Simulation summary

When Pt in place of one Si atom 4.5 Å below the Si-terminated hexagonal MoSi2(10-11) surface is calculated with r2SCAN+rVV10 on rescaled rev-vdW-DF2 geometries (remark: the same calculation in rev-vdW-DF2 missed its lab check on pure metals), the ΔE_sub (Pt from Pt(s), Si to Si(s)) is 1.43 eV.
We ran RPBE on rescaled rev-vdW-DF2 geometries on one Pd-for-Si substitution 3.1 Å deep in C54-type TiSi2(111) with Si termination (shortest axis a, longest axis c) (remark: the same calculation in rev-vdW-DF2 missed its lab check on pure metals; the clean surface is partly reconstructed) and found that its ΔE_sub (Pd from Pd(s), Si to Si(s)) is 0.37 eV and its seg. energy (ref. like site at depth 4.4 Å, negative favors this site) is -0.28 eV.